Crystal & Symmetry & Theory & Resistivity times mean free path along worst axis [×10⁻¹⁶ Ω m²] \\
\hline
hexagonal Ga$_3$PdCa$_2$ & P6$_3$/mmc & DFT-r2SCAN & 18.8 \\
Ti4AuC2Sb & P-6m2 & DFT-r2SCAN & 16.3 \\